Q: What does BLYP give for alpha-Ga4GeO8 (space group C2/m) (at 12 GPa)?
A: The me* is 0.26 mₑ.

Task: estimate the DFT-LDA result for Li2ScAsS4 (space group C2/m).
Answer: me* 0.88 mₑ

Q: What does GGA-PBEsol give for In5GaP6 (space group P3m1)?
A: The me* is 0.06 mₑ.

Task: estimate the GGA-PBE result for monoclinic ordered W0.5Mo0.5O3 (space group P21/m) (-2% strain applied along the [001] axis).
Answer: me* 0.52 mₑ

Task: estimate the DFT-LDA result for trigonal GaN2Y (space group P3m1).
Answer: me* 0.14 mₑ

Task: estimate the DFT-LDA result for tetragonal LaLiO7Sb2 (space group I-4m2) (remark: doubtful: the gap is so narrow that the bands may be inverted).
Answer: me* 0.24 mₑ

Task: estimate the rev-vdW-DF2 result for rhombohedral ordered Sn0.5Ge0.5S0.5Te0.5 (space group R3m).
Answer: me* 0.28 mₑ

Q: What does GGA-PBE give for rhombohedral ordered AlAs0.8Sb0.2 (space group R3m)?
A: The me* is 0.10 mₑ.

Task: estimate the r²SCAN result for tetragonal ordered Sc0.6Ga0.2Al0.2N (space group I4mm) (+1.5% equibiaxial strain in (001)).
Answer: me* 0.30 mₑ

Task: estimate the DFT-LDA result for rutile-type F2Mn.
Answer: me* 1.02 mₑ

Task: estimate the GGA-PBEsol result for monoclinic AlInO3 (space group C2/m).
Answer: me* 0.25 mₑ

Task: estimate the GGA-PBE result for InGaAl2N4 (space group Pm) (+2.25% biaxial strain in the (010) plane).
Answer: me* 0.18 mₑ

Q: What does r2SCAN+rVV10 give for trigonal Ba2CaO9Ti3 (space group P-3m1)?
A: The me* is 0.61 mₑ.

Q: What does DFT-LDA give for InGa3Te4 (space group P3m1) (remark: doubtful: the gap is so narrow that the bands may be inverted)?
A: The me* is 0.06 mₑ.

Q: What does r²SCAN give for rhombohedral Al4C3 (space group R-3m) ((0001) in-plane biaxial strain of +4.5%, no out-of-plane cell relaxation)?
A: The me* is 0.30 mₑ.

Q: What does GGA-PBE give for a sheet of CdZnBr4 (on the lattice of CdZnCl4) (remark: doubtful)?
A: The me* is 0.43 mₑ.